DFT results

r2SCAN+rVV10 gives CeNiC2 [Amm2] an orientation-averaged shear modulus G of 87.9 GPa, an aggregate Young's modulus of 219 GPa, an isotropic Poisson's ratio of 0.249, an elastic tensor component C11 of 199 GPa, an elastic tensor component C12 of 70.1 GPa and an elastic tensor component C13 of 82.6 GPa.
rVV10 gives YbTe [Fm-3m] an orientation-averaged shear modulus G of 28.0 GPa, an aggregate Young's modulus of 68.4 GPa, an isotropic Poisson's ratio of 0.222, an elastic tensor component C11 of 106 GPa, an elastic tensor component C12 of 8.5 GPa and an elastic tensor component C13 of 8.5 GPa.